Calculated properties

crystal & symmetry & system & observed & method & remark & result \\
\hline
GaAlAsSb & R3m & +1.5% uniaxial strain along [0001] & - & PBE & doubtful: the gap is so narrow that the bands may be crossed or inverted & calculated band gap 0.13 eV \\
A15 Ta₃Si & - & - & - & PBEsol & - & density of states within about 0.2 eV of the Fermi level 1.081 states/eV per atom \\
In₃PAs₂ & C222, No. 21 & - & - & r²SCAN+rVV10 & doubtful: it includes the strain energy of another functional's geometry & formation energy -0.35 eV per atom \\
WNb & Pm3̄m, No. 221 & - & - & PBEsol & - & volume 16.4 Å³ per atom \\
ScMn₂AlAs & I4mm, No. 107 & in the unit cell of GdMn₂AlAs & - & PBEsol & - & density of states within about 0.2 eV of the Fermi level 0.693 states/eV per atom; spin polarisation near the Fermi level -24.14 %; largest spin moment on one atom 2.211 μB \\
AuIn & P4/mmm, No. 123 & - & AuIn (phase not stated): formation enthalpy -10.8 kcal/mol, or -0.234 eV/atom (298.15 K) & PBEsol & - & formation energy -0.13 eV per atom \\
RuSi (ruthenium monosilicide) & P2₁3, No. 198 & in the unit cell of FeSi & - & PBE & doubtful: the gap is so narrow that the bands may be inverted & hole mass (harmonic mean over directions) 2.894 m_e \\
PbCdSSe & Pmm2, No. 25 & - & - & PBEsol & doubtful & mean electron effective mass 0.43 electron masses \\